Computed values

PET-MAD-S 1.6 (machine-learned potential) run on NbPt2 [Immm, no. 71] (remark: without LO-TO splitting) finished: highest-frequency Γ mode without LO–TO splitting = 188 cm^-1
PET-MAD-S 1.6 (machine-learned potential) run on Mg7Sn [Fm-3m] (remark: without LO-TO splitting) finished: highest-frequency Γ mode without LO–TO splitting = 257 cm^-1
r2SCAN run on CdGa4Sb4Te [R3m], on the lattice of CdGa4Bi4Te (remark: without LO-TO splitting) finished: highest-frequency Γ mode without LO–TO splitting = 199 cm^-1
SevenNet-0 (machine-learned potential) run on Au2MgScY [I-4m2, no. 119] (remark: without LO-TO splitting) finished: highest-frequency Γ mode without LO–TO splitting = 256 cm^-1
r2SCAN+rVV10 run on Cl4OOsTl [C2/m, no. 12], +2% (100) biaxial strain (remark: without LO-TO splitting) finished: highest-frequency Γ mode without LO–TO splitting = 648 cm^-1
PET-OMAD-S (machine-learned potential) run on AgAsO3 [C2/m] (remark: without LO-TO splitting) finished: highest-frequency Γ mode without LO–TO splitting = 704 cm^-1
PET-OMat-S (machine-learned potential) run on AlMgYZn2 [I-4m2, no. 119] (remark: without LO-TO splitting) finished: highest-frequency Γ mode without LO–TO splitting = 293 cm^-1
PET-MAD-S 1.6 (machine-learned potential) run on Al4Ga3N8Sc [P3m1, no. 156] (remark: without LO-TO splitting) finished: highest-frequency Γ mode without LO–TO splitting = 837 cm^-1
PBEsol run on InY2Zn [P4/mmm, no. 123], uniaxial [001] strain of +2.4%, laterally clamped (remark: without LO-TO splitting) finished: highest-frequency Γ mode without LO–TO splitting = 145 cm^-1
PBEsol run on AgAl9MoW [P312, no. 149] (remark: without LO-TO splitting) finished: highest-frequency Γ mode without LO–TO splitting = 378 cm^-1
SOGGA run on HgS2Se2Zn3 [Pm, no. 6] (remark: without LO-TO splitting) finished: highest-frequency Γ mode without LO–TO splitting = 323 cm^-1
PBEsol run on LiReO4 [I-4] (remark: without LO-TO splitting) finished: highest-frequency Γ mode without LO–TO splitting = 1014 cm^-1
HSE06 run on chalcopyrite Sb2SiZn (remark: without LO-TO splitting) finished: highest-frequency Γ mode without LO–TO splitting = 351 cm^-1
WC run on O6PbSSr [P312, no. 149], in the CaPbSO6 lattice (remark: without LO-TO splitting) finished: highest-frequency Γ mode without LO–TO splitting = 723 cm^-1
HSE06 run on MgPb4Se2Te3 [R3m, no. 160] (remark: without LO-TO splitting) finished: highest-frequency Γ mode without LO–TO splitting = 212 cm^-1
HSE06 run on Pt5Zn [C2/m, no. 12] (remark: without LO-TO splitting) finished: highest-frequency Γ mode without LO–TO splitting = 197 cm^-1